First-principles data

Compound  Symmetry  System  Method  Remark  Result
YSc2In3N6  Pmm2  neutral antisite Y on the In sublattice (site 1 of 3), 24-atom supercell, elemental reference states  N12  -  defect formation enthalpy ΔHf -3.86 eV
ReSTe  P-1  two-dimensional (2D) nanosheet, layer count 3  LDA  -  calculated smallest valence-to-conduction band gap at the same k-point 0.961 eV
YCuP  I41md  -  LDA  -  calculated band gap 0.00 eV
Sr4Pd4Au4As4Bi3Sb  I4mm  -  SevenNet-0 (machine-learned potential)  -  volume 24.7 Å³ per atom
CdMn2Br6  P-31m  -  PBEsol+DMFT  -  largest screened d-shell local moment in the paramagnetic phase 4.870 Bohr magnetons; max. instantaneous d moment 4.883 Bohr magnetons
BaYPd2Ga2(11-20) slab  P-3m1  film 9.0 angstroms in thickness  PBEsol  -  γ_surf 1.05 J m⁻²
ScCoC2(100) slab  P4/nmm  film 15.0 angstroms in thickness  r2SCAN  -  WF 3.93 eV
RbKSr2I6  R3  neutral interstitial Ar, cell size N_atoms = 30  HSE06  -  calculated largest eigenvalue gap in the neighborhood of the Fermi level 5.127 eV; calculated energy gap between occupied and unoccupied states 5.127 eV
BaPtPdIn2  P4/nmm  -  r2SCAN  -  lattice parameter along the a axis 4.796 Å; lattice parameter c 10.68 Å; crystallographic density Dx 9.036 g cm⁻³; average nearest-neighbor distance 2.880 Å; minimum nearest-neighbour distance 2.706 Å
NbW5Mo2  C2/m  neutral Mo vacancy, 24-atom cell  r2SCAN  -  avg. 1NN radial relaxation around the defect (+ outward, − inward) -0.013 Å; largest displacement of a host atom 0.033 Å
CuClI  P-1  -  HSE06  doubtful: it includes the strain energy of another functional's geometry  ΔHf -0.39 eV/atom
ZrAuIn(11-20) slab  P63/mmc  film 7.2 angstroms in thickness  PBEsol  -  WF 4.33 eV
Ga6P3AsSb2  P3m1  Ge dopant on a Sb site (site 2 of 2), sublattice concentration 1/6  r2SCAN  -  lattice parameter along the a axis 4.008 Å; lattice parameter c 19.88 Å; average distance from the impurity site to the 4 nearest atoms 2.407 Å; ΔV/V (per-atom volumes) -1.687 %
Sn2Ge9Si5  Cm  -  PBEsol  -  average DOS within approximately ±0.4 eV of the Fermi level 0.100 states/eV per atom
YCo3Cu2  P6/mmm  Ir substituting for Co, 1 in 18  HSE06  -  average DOS within approximately ±0.4 eV of the Fermi level 0.284 states/eV per atom; spin polarisation of the electronic states near the Fermi level 9.39 %; net magnetic moment of the simulation cell (spin only) 26.55 Bohr magnetons; largest atomic spin magnetic moment 2.007 Bohr magnetons
Ba5Se4Te(100) slab  Immm  film 7.0 angstroms in thickness  HSE06  -  ionization energy 4.01 eV